Crystal; Symmetry; Case; Method; Remark; Result
Pt3Ag7; Pmm2; (110) surface, 6.9 Å film; HSE12s; doubtful: it includes the strain energy of another functional's geometry; surface energy per unit area 0.9 J m⁻²
Hf₄TiW; Amm2; -; HISS; -; computed energy band gap 0.0 eV
Y₄SiSbTe₂; P2/m; -; r2SCAN+D3(BJ); -; E_f -1.5 eV per atom
Ti₂TaW₂Mo₄(001) slab; C2/m; thickness t = 13.4 Å; MACE-MPA-0 (machine-learned potential); -; surface energy per unit area 2.7 J m⁻²